1. amorphous indium-zinc oxide (1:5 In:Zn), Zn atom (bonded to 4 O at 1.95 to 2.04 Å), defect-free quenched configuration #4: LAK on r2SCAN geometries (remark: such values missed their lab check; a learned potential made the glass) ⁶⁷Zn quadrupole coupling constant (C_Q) 18.4 MHz
2. amorphous Ga-Zn oxide (Ga:Zn = 1:5), Zn atom (bonded to 3 O and 1 H; to 4 O without the defect; 1.68 Å from the defect) at an O vacancy holding one H (charge +1; as H on metal; the missing O was bonded to 1 Ga and 2 Zn; nearest metals Zn at 1.7 Å, Zn at 1.9 Å, Ga at 2.4 Å, Zn at 2.8 Å and Zn at 2.8 Å): HSE06 on r2SCAN geometries (remark: such values missed their lab check; a learned potential made the glass) ⁶⁷Zn quadrupole coupling constant (C_Q) 22.3 MHz
3. amorphous Ga-Zn oxide (Ga:Zn = 1:2), Zn atom (bonded to 4 O at 1.89 to 2.09 Å), defect-free, quenched sample 5: LAK on r2SCAN geometries (remark: such values missed their lab check; a learned potential made the glass) ⁶⁷Zn quadrupole coupling constant (C_Q) 25.2 MHz
4. amorphous gallium-zinc oxide (2:1 Ga:Zn), Zn atom (bonded to 4 O at 1.93 to 2.05 Å), defect-free quenched configuration #6: r2SCAN with semicore states (remark: such values missed their lab check; a learned potential made the glass) ⁶⁷Zn quadrupole coupling constant (C_Q) 33.0 MHz
5. amorphous indium-zinc oxide (1:2 In:Zn), Zn atom (bonded to 4 O; 4.00 Å from the defect) at interstitial H (charge -1; as a hydroxyl; nearest metals Zn at 2.2 Å, Zn at 2.5 Å, Zn at 2.6 Å, In at 2.8 Å and In at 2.9 Å): HSE06 on r2SCAN geometries (remark: such values missed their lab check; a learned potential made the glass; it may ionize in a larger cell; metals trap two of the electrons, and in HSE06 such forms are almost never as stable as charge +1; the sign means little, as η is near 1) ⁶⁷Zn quadrupole coupling constant (C_Q) 19.9 MHz
6. amorphous gallium-zinc oxide (1:1 Ga:Zn), Zn atom (bonded to 4 O; 2.90 Å from the defect) at an O vacancy holding two H (charge +2; as one H on metal and a hydroxyl; the missing O was bonded to 2 Ga and 1 Zn; nearest metals Ga at 1.5 Å, Zn at 2.4 Å, Ga at 2.5 Å, Zn at 3.1 Å and Zn at 3.3 Å): HSE06 on r2SCAN geometries (remark: such values missed their lab check; a learned potential made the glass) ⁶⁷Zn quadrupole coupling constant (C_Q) 21.4 MHz